First-principles data

| crystal | case | theory | quadrupole coupling constant CQ(²⁷Al) [MHz] | site spin magnetisation (Voronoi-cell integration) [electrons] |
|---|---|---|---|---|
| w-AlN | substitutional Cr on the Al site (Cr_Al), charge 0, spin 3/2, about Cs symmetry, nucleus: Al with 4 N at 1.89 to 1.90 Å, 3.13 Å from the atom with the most spin | DD-PBE0 on HSE06 geometries | 2.04 | 0.006 |
| theta-Al2O3 | vacancy–H complex (V_Al–H_i), charge +1, spin 3/2, on the Al site with 4 O at a mean 1.77 Å, about Cs symmetry, nucleus: Al with 6 O at 1.85 to 2.01 Å, 1.91 Å from the atom with the most spin, mean of 2 alike | PBEsol on HSE06 geometries | 3.29 | -0.005 |